Computed values

Within HSE06 (relaxed in HSE06), oxygen vacancy in amorphous In–Ga–Zn–O (In:Ga:Zn = 4:1:1) (site-averaged) (remark: a learned potential made the glass; not checked against measurements; the RPA puts such levels lower in energy; leaves out sites that trap nothing, so probably too deep for the whole film; some of its traps are shallow in r2SCAN, and may ionise in a larger cell) is found to have a transition level below conduction band (+2/0) of -0.35 eV, a transition level below conduction band (+2/0, after any downhill hop at each charge) of -0.58 eV and a transition level below conduction band (+2/0, with both charges kept at one site) of -0.17 eV.
the conversion of HF and Si(NH2)4 to NH3 and SiF(NH2)3 in an aqueous medium (in pure water, 1 M undissociated molecules, continuum solvation only) was studied in LC-ωPBE-D3(BJ)/SMD//B3LYP-D4 (remark: checked against only a few measurements; the continuum hydrates HF too weakly), where its Gibbs energy of reaction at 25 °C equals -94.6 kJ/mol.
The reaction O-Ti(NMe2)3* + H2O → O-Ti(NMe2)2(OH)* + HNMe2 (co-reactant's ligand exchange; following O-H* + Ti(NMe2)4 → O-Ti(NMe2)3* + HNMe2; the grafted Ti is bonded to one O of the surface) on hydroxylated anatase TiO2(001), with 4.7 terminal OH per nm² (1.28 nm² cell) was studied in r2SCAN+rVV10, where its Bader charge of the reacting Ti atom at the transition state equals 2.13 e, its Bader charge of the reacting N atom at the transition state equals -1.22 e, its Bader charge of the reacting O atom at the transition state equals -1.22 e and its Bader charge of the reacting H atom at the transition state equals 0.58 e.
Within PBEsol ΔSCF on r2SCAN+rVV10 geometries, an In atom (bonded to 3 C, and to N of the surface) of intact adsorbed InMe3 on bare TiN(100) surface (0.86 nm⁻² coverage) (remark: its lab check passed, but had no case like this; its calibration, in a metal, may not carry over; the hole is probably overscreened in this small cell) is found to have a core-level In 3d5/2 binding energy (from the Fermi level, calibrated to one measured line) of 444.86 eV.
Within RPBE//rev-vdW-DF2, atomic N adlayer on Al/Ni-terminated NiAl(110) (supercell area of 0.94 nm²) (remark: not checked against measurements; the surface itself rearranges; at best metastable in rev-vdW-DF2; may be far too high, as forms that rebuild the surface were set aside) is found to have a mean formation energy per adsorbate (14.9 per nm², against N2(g)) of 0.64 eV.
gaseous SbS2 (name: antimony disulfide) was studied in ωB97M-V without VV10//ωB97X-D3(BJ) (remark: not checked against measurements), where its mean static electronic polarizability equals 14.4 Å³.
Within HSE06 on r2SCAN+rVV10 geometries, layered hexagonal Al0.67Sc0.33N doped with 16.7 cat% Ga, held flat (wz (0001) in-plane lattice, ε∥ = -1%, 1 SQS, Al24Sc16Ga8N48) (remark: not checked against measurements) is found to have a highest filled level relative to the wurtzite film's (aligned at the anions) of 1.44 eV and a lowest empty level relative to the wurtzite film's (aligned at the anions) of -0.57 eV.
Within ωB97M-V/SMD//B3LYP-D4, the second intermediate in the aqueous cleavage of the Si-N bond of Si(NH2)3-N(CH3)2 (a cluster model of SiCN) by OH⁻ (3 further explicit waters, etchant at 1 mol/L, associative path; at this point: adduct) is found to have a Si-N Wiberg bond order (bond to the leaving group) of 0.33, an intrinsic atomic orbital charge on the central Si of 1.71 e, an intrinsic atomic orbital charge on the leaving N of -0.49 e and a Si-O Wiberg bond order (new bond) of 0.58.
Within r2SCAN on r2SCAN+rVV10 geometries, one H2 molecule in amorphous phase of Ta2O5 (most stable site in a single supercell, center 2.5 Å from the nearest unperturbed host atom, shortest guest–host distance d(H–O) = 2.18 Å) (remark: not checked against measurements; a learned potential made the glass) is found to have a solution energy (from the free gas, negative if bound) of 0.04 eV.
An O atom (bonded to 4 In at 2.11 to 2.22 Å) in amorphous In2O3 (defect-free, quenched sample 1) was studied in r2SCAN with semicore states (remark: such values missed their lab check; a learned potential made the glass), where its quadrupole coupling C_Q of ¹⁷O equals 1.97 MHz.
Within ωB97X-D3(BJ), gaseous ReO3(OMe)⁻ (doublet, anion of: methoxotrioxorhenium) is found to have a Hirshfeld charge on the Re atom of 0.64 e, a least positive Hirshfeld charge on one lone O on the central Re of -0.45 e, a most positive Hirshfeld charge on one lone O on the central Re of -0.44 e, a Hirshfeld charge on the methoxo ligand of -0.30 e, a Hirshfeld spin population on the Re atom of 0.64 and a lowest Hirshfeld spin population on one lone O on the central Re of 0.01.
Within HSE06 on r2SCAN geometries, an O atom (bonded to 2 Ga and 2 Zn; 3.42 Å from the defect) at an O vacancy holding two H (charge +2; as one H on metal and a hydroxyl; the missing O was bonded to 2 Ga and 1 Zn; nearest metals Ga at 2.0 Å, Zn at 2.1 Å, Ga at 2.5 Å, Ga at 3.1 Å and In at 3.4 Å) in InGaZnO4 (amorphous) (remark: such values missed their lab check; a learned potential made the glass) is found to have a quadrupole coupling C_Q of ¹⁷O of 3.27 MHz.
the reaction SiHF* → SiF* + H* on Si-terminated MnP-type RhSi(011) (axes b < a < c) was studied in harmonic transition-state theory on rev-vdW-DF2 (remark: this method missed its lab check on barriers), where its log10 of the forward rate constant in s⁻¹ (200 °C) equals 8.5, its log10 of the forward rate constant in s⁻¹ (300 °C) equals 9.2, its log10 of the forward rate constant in s⁻¹ (400 °C) equals 9.7 and its log10 of the backward rate constant in s⁻¹ (300 °C, per site at unit coverages) equals 9.8.
Within r2SCAN+rVV10, cation-codoped polar orthorhombic HfO2 containing Y (3.12% of cation sites) and Ta (3.12% of cation sites) (all stresses relaxed to zero, one SQS model Hf30YTaO64, homogeneous (not domain-wall) switching with polar and spacer layers swapped) (remark: this method missed its lab check; another path to the same state is lower; real films switch at far lower fields) is found to have an intrinsic coercive field from the path's steepest slope (forward) of 15.9 MV/cm and an intrinsic coercive field from the path's steepest slope (backward) of 16.3 MV/cm.
W at the Σ5 (001) twist grain boundary in bcc Mo (0.99 nm² per solute atom) was studied in DFT (r2SCAN) (remark: not checked against measurements), where its free-surface segregation energy from a substitutional site in bulk Mo (negative if bound) (solute at its most stable site on either fracture surface) equals 0.01 eV.
an O vacancy close to the interface between Al2O3 and 4H-SiC(0001) (3.4 Å from the Si-face 4H-SiC (0001) interface (interface 1) into the amorphous Al2O3, bonded to 3 Al) was studied in DFT (r2SCAN) (remark: one site in one model; shallow levels aren't counted; includes a wider rearrangement of the stack; a lower structure may be missing), where its stable charge with the Fermi level at the VBM of 4H-SiC equals 2 e and its stable charge with the Fermi level at the CBM of 4H-SiC equals 0.00 e.
Within r2SCAN + T-matrix and Boltzmann transport, Se on As's site in cubic BAs (F-43m) (charge +1, no free-carrier scattering, 1e20 defects/cm³) (remark: this method missed its lab check on dopants that give free carriers) is found to have a mean phonon-defect scattering rate (1.5 THz) of 0.0084 ns⁻¹, a mean phonon-defect scattering rate (2 THz) of 0.026 ns⁻¹, a mean phonon-defect scattering rate (3 THz) of 0.14 ns⁻¹, a mean phonon-defect scattering rate (4 THz) of 0.69 ns⁻¹, a mean phonon-defect scattering rate (6 THz) of 4.2 ns⁻¹ and a mean phonon-defect scattering rate (8 THz) of 12 ns⁻¹.
Within transition-state theory with Eckart tunneling on ωB97M-V//ωB97X-D3(BJ), the gas-phase addition MoO2I2 + NH3 → Mo(NH2O)(OH)I2 (remark: not checked against measurements; part of the path wasn't followed, so the barrier may be higher; needs a change of spin, so may be far slower; may be far slower at low pressure) is found to have a log10 of the rate constant in cm³ molecule⁻¹ s⁻¹ (100 °C, triplet path, high-pressure limit) of -50.8, a log10 of the rate constant in cm³ molecule⁻¹ s⁻¹ (200 °C, triplet path, high-pressure limit) of -42.9, a log10 of the rate constant in cm³ molecule⁻¹ s⁻¹ (300 °C, triplet path, high-pressure limit) of -37.8 and a log10 of the rate constant in cm³ molecule⁻¹ s⁻¹ (400 °C, triplet path, high-pressure limit) of -34.2.
a neutral H atom interacting with a neutral Zn atom in vacuum (lowest state found, referenced to the free atoms) was studied in scalar-relativistic CCSD(T) (remark: not checked against measurements), where its interaction energy (1.2 Å apart) equals 0.517 eV, its interaction energy (1.3 Å apart) equals -0.266 eV and its interaction energy (1.4 Å apart) equals -0.692 eV.
Al vacancy hopping along the symmetric Σ3 (112)[1-10] tilt boundary in CsCl-structure RuAl was studied in DFT-PBEsol (remark: not checked against measurements; not relaxed in its magnetic state), where its migration barrier (along [11-1]) equals 3.42 eV, its migration barrier in the easiest direction minus the bulk's equals 0.37 eV and its migration barrier in the easiest direction minus the bulk's, plus the segregation energy equals -0.84 eV.
An O atom (bonded to 4 Ga; 3.12 Å from the defect) at interstitial H (charge +1; as a hydroxyl; nearest metals Ga at 2.4 Å, Ga at 2.5 Å, Ga at 2.6 Å, Ga at 2.6 Å and In at 2.7 Å) in amorphous InGaZnO_x (In/Ga/Zn molar ratio 1/4/1) was studied in LAK on r2SCAN geometries (remark: such values missed their lab check; a learned potential made the glass), where its quadrupole coupling C_Q of ¹⁷O equals -2.24 MHz.
Within HSE06-D3(BJ)//r2SCAN+rVV10, B2H6 adsorbed on clean Si0.5Ge0.5(100)-p(2×2) with buckled dimers (surface cell area 1.22 nm²) (remark: not checked against measurements; one random arrangement of the alloy) is found to have a molecular adsorption energy (negative if bound) of -0.49 eV.
Within DFT (r2SCAN), Mo_i in amorphous W64B20N16 (starting positions at the largest voids, after relaxation, mean over sites) (remark: a learned potential made the glass) is found to have a Bader charge of Mo (at the easiest hop's saddle) of 0.81 e, a Bader volume of Mo (at the easiest hop's saddle) of 13.8 Å³, a magnetic moment of Mo (at the easiest hop's saddle) of 0.0 μB and a distance from Mo to its nearest atom (at the easiest hop's saddle) of 1.99 Å.
C on O's site next to Ga on Al's site in alpha-Al2O3 (R-3c) (charge -1, C1 symmetry, local vibrational mode: the only one) was studied in RPBE at r2SCAN's lattice (remark: its lab check passed, but had no case like this), where its harmonic wavenumber equals 974 cm-1.
An In atom (bonded to 6 O at 2.07 to 2.25 Å) in amorphous InGaZnO_x (In/Ga/Zn molar ratio 3/1/2) (defect-free, melt-quenched sample 5) was studied in HSE06 on r2SCAN geometries (remark: such values missed their lab check, which had only other elements; a learned potential made the glass), where its quadrupole coupling C_Q of ¹¹⁵In equals -213 MHz.
An O atom (neighbours Zn at 1.99 Å (which has 4 O), In at 2.13 Å (6 O), In at 2.21 Å (5 O), In at 2.31 Å (6 O)) in amorphous InGaZnO_x (In/Ga/Zn molar ratio 5/1/3) (sample 2, generated by quenching, no defect introduced, smeared by 1 eV, energy axis anchored to the peak position measured for ZnO) was studied in LAK with a full core hole on r2SCAN geometries (remark: such values missed their lab check; a learned potential made the glass), where its onset of the O K-edge absorption (where the cross-section reaches 0.25 Mb) equals 531.37 eV, its centroid of the O K-edge absorption (over 528 to 548 eV) equals 538.32 eV, its peak energy of the O K-edge absorption (1st of 2 peaks) equals 533.7 eV and its peak energy of the O K-edge absorption (2nd of 2 peaks) equals 537.3 eV.
Within r2SCAN+rVV10, the reaction CoCp2 → C10H9Co* + H* (by C-H scission; CoCp2 = bis(cyclopentadienyl)cobalt) at a full inhibitor layer of aniline (bound by aniline → C6H6N* + ½ H2; 5.4 per nm²), less one molecule per cell, on bare copper(111) (surface cell area 1.48 nm²) (remark: not checked against measurements; a higher saddle may lie on the way; an unconfirmed saddle) is found to have a transition-state energy (relative to the separated reactants) of 2.31 eV, an activation barrier (from the adsorbed state) of 3.06 eV and a shift of the transition-state energy by the inhibitor (inhibited less uninhibited surface, each at its best site) of 2.44 eV.
atomic O on the Rh(100) surface (the most weakly bound atom of an adsorbed layer of 10.4 O atoms/nm² (6 per cell), with the others left on the surface, most stable site) was studied in rev-vdW-DF2 (remark: the layer reconstructs the surface, and other reconstructions may be lower), where its vibrational frequency of O in the fixed host (lowest of three modes) equals 356 cm⁻¹, its vibrational frequency of O in the fixed host (middle of three modes) equals 389 cm⁻¹ and its vibrational frequency of O in the fixed host (highest of three modes) equals 470 cm⁻¹.
Within PBEsol on rescaled r2SCAN geometries, Cl bound to a monovacancy in hexagonal Ru (P6_3/mmc, hexagonal) (equilibrated vacancies, P_Cl2 = 1 bar, provided no compound phase forms) (remark: not checked against measurements) is found to have a log10 of the solubility in Cl atoms per host atom (100 °C) of -50.8, a log10 of the solubility in Cl atoms per host atom (400 °C) of -30.0 and a log10 of the solubility in Cl atoms per host atom (800 °C) of -20.3.
decomposition of adsorbed CNC to adsorbed CN and adsorbed atomic carbon on the Co(0001) surface was studied in harmonic transition-state theory on r2SCAN+rVV10//rev-vdW-DF2 (remark: the same calculation in rev-vdW-DF2 missed its lab check on barriers), where its log10 of the forward rate constant in s⁻¹ (200 °C) equals 8.7, its log10 of the forward rate constant in s⁻¹ (300 °C) equals 9.6, its log10 of the forward rate constant in s⁻¹ (400 °C) equals 10.2 and its log10 of the backward rate constant in s⁻¹ (300 °C, per site at unit coverages) equals 2.8.
An In atom (bonded to 6 O at 2.12 to 2.48 Å) in amorphous In-Ga-Zn oxide (In:Ga:Zn = 1:1:2) (defect-free, quenched sample 2) was studied in DFT (r2SCAN) (remark: such values missed their lab check, which had only other elements; a learned potential made the glass), where its quadrupole coupling C_Q of ¹¹⁵In equals -110 MHz and its field-gradient asymmetry η equals 0.74.
Within optB88-vdW//r2SCAN+rVV10, HfCl4 adsorbed on a full inhibitor layer of butanethiol (bound by BuSH → C4H9* + S* + ½ H2; 2.7 per nm²) on bare tungsten(110) (surface cell area 1.48 nm²) (remark: not checked against measurements) is found to have a molecular adsorption energy (negative if bound) of -0.72 eV.